{"compound": "the reactant complex of the gas-phase ligand exchange MoH(O)2Br + AlH3 → MoH2(O)2 + AlH2Br", "system": "singlet", "method": "ωB97X-D3(BJ)", "interatomic distance R(Mo-Br) for the bond cleaved during the reaction [Å]": 2.38, "Mayer bond order of the reaction's scissile Mo–Br bond": 1.11, "interatomic distance R(Al-H) for the bond cleaved during the reaction [Å]": 1.72, "Mayer bond order of the reaction's scissile Al–H bond": 0.50, "Mo-H internuclear distance for the bond formed in going from reactants to products [Å]": 2.01, "Mo-H Mayer bond order (bond formed by the reaction)": 0.42}